Compound	Symmetry	Case	Method	Remark	Surface energy per unit area [J/m2]
clinopyroxene MgGeO3	C2/c, monoclinic	(001) face, 10.3 Å thick film	r2SCAN	doubtful: it includes the strain energy of another functional's geometry	1.4
orthorhombic ZrP2 (zirconium phosphide)	Pnma, orthorhombic	(010) face, 3.5 Å thick film	PBEsol	-	1.3
monoclinic NbAs2 (niobium arsenide)	C2/m, monoclinic	(100) face, 16.2 Å thick film	PBEsol	doubtful: it includes the strain energy of another functional's geometry	1.7
monoclinic MgZnO2 (magnesium zinc oxide)	C2/m, monoclinic	(100) face, 6.4 Å thick film	AM05	doubtful: it includes the strain energy of another functional's geometry	1.1
NaSi2	P4132	(001) surface, 8.0 Å film	PET-OMat-S+D3(BJ) (machine-learned potential)	-	0.6
B20 NiSi	P213, cubic	(001) face, 8.9 Å thick film	PBEsol	-	1.1
ferroelectric LiTaO3	R3c	(11-20) surface, 5.1 Å film	PBE	doubtful: it includes the strain energy of another functional's geometry	0.9
monoclinic Hg6SeTe5	Cm, monoclinic	(010) face, 6.8 Å thick film	LDA	doubtful: it includes the strain energy of another functional's geometry	0.3
hexagonal Y-Sc compound YSc	P-6m2, hexagonal	(11-20) face, 5.2 Å thick film	PET-OMat-S (machine-learned potential)	-	1.0
trigonal MgHg2S2Se	P3m1, trigonal	(11-20) face, 6.4 Å thick film	MACE-MPA-0 (machine-learned potential)	-	0.3
trigonal Y3C2Br	P-3m1, trigonal	(11-20) face, 7.2 Å thick film	LDA	-	1.6
orthorhombic ZrNiSi2 (zirconium nickel silicide)	Pmn21, orthorhombic	(100) face, 5.8 Å thick film	MACE-MPA-0 (machine-learned potential)	-	1.6
hexagonal MgS (magnesium sulfide)	P63mc, hexagonal	(10-10) face, 3.4 Å thick film	LDA	-	0.5
trigonal GaAlNAs	P3m1, trigonal	(11-20) face, 7.1 Å thick film	LDA	doubtful: it includes the strain energy of another functional's geometry	0.3
tetragonal Zn5Se4Te	I-4m2, tetragonal	(100) face, 6.1 Å thick film	PBEsol	-	0.4
tetragonal TiTaO4 (titanium tantalum oxide)	I41md, tetragonal	(110) face, 7.1 Å thick film	PBEsol	-	1.0
CoPt	R-3m	(11-20) surface, 5.3 Å film	PET-OMat-S (machine-learned potential)	-	2.2
TaNbP2	Imm2	(010) surface, 10.0 Å film	LDA	doubtful: it includes the strain energy of another functional's geometry	3.1
rhombohedral In5NP2As2	R3m, rhombohedral	(11-20) face, 8.3 Å thick film	PBE	-	0.4
monoclinic BaLa2ZrO6 (barium lanthanum zirconium oxide)	P21/c, monoclinic	(001) face, 12.0 Å thick film	PBE	doubtful: it includes the strain energy of another functional's geometry	0.6
WMoSi4	Cmmm	(100) surface, 6.7 Å film	PET-OMat-S (machine-learned potential)	-	2.1
orthorhombic GeSc2Se2Te2	Imm2, orthorhombic	(010) face, 5.7 Å thick film	PBEsol	-	0.3
cubic CsKS (cesium potassium sulfide)	F-43m, cubic	(110) face, 8.2 Å thick film	PBE+D3(BJ)	doubtful: it includes the strain energy of another functional's geometry	0.3
rhombohedral Hg2PBr	R3m, rhombohedral	(11-20) face, 8.6 Å thick film	PBEsol	-	0.1